Within DFT-r2SCAN, Ra2SrWO6 [C2/m] is found to have a volume of 16.4 A^3/atom.
Cd₅SSe₄ [I4/mmm] was studied in BEEF-vdW, where its heat of formation equals -0.50 eV per atom.
As measured, unstrained Si (Fd-3m) has a smallest direct gap of 3.38 eV (298 K, approximate, transition at zone centre, electromodulation reflectance). bct silicon [I4/mmm] (uniaxial [001] strain of -0.75%) was studied in DFT-HSE06, where its calculated minimum direct band gap equals 1.095 eV.
Y₃Fe₂Hg [P4/mmm] was studied in DFT-r2SCAN (remark: not the ground state; doubtful: it relaxed to a cell whose proportions differ from the given one's by over 8%), where its net magnetization equals 0.62 μ_B/atom.